Computed values

rhombohedral BeK4AsP (R3m)
functional: rSCAN
calculated smallest direct gap: 1.410 eV